First-principles data

* SiH3N(CH3)2(ads) → N(CH3)2(ads) + SiH3(ads) on TaSi2(10-12) (Si termination, Ta precoverage 17.7 nm⁻²), A = 1.53 nm²: rev-vdW-DF2 (remark: the layer has a lower arrangement that the search missed; further bonds break past the saddle) length of the breaking N-Si bond in the transition state 2.44 angstrom, rigid-slab imaginary frequency at the first-order saddle point, given as a positive number 163 cm⁻¹, net Bader charge on the adsorbate in the activated complex -1.22 e, zero-point energy contribution to the forward activation barrier -0.06 eV
* elementary step SiH3N(CH3)2* → N(CH3)2* + SiH3* on the Si-terminated tetragonal WSi2(112) slab bearing 12.9 O per nm², A = 1.24 nm²: rev-vdW-DF2 (remark: the surface itself rearranges; may include a further rebuilding of the surface) length of the breaking N-Si bond in the transition state 2.40 angstrom, rigid-slab imaginary frequency at the first-order saddle point, given as a positive number 207 cm⁻¹, net Bader charge on the adsorbate in the activated complex -0.26 e, zero-point energy contribution to the forward activation barrier -0.08 eV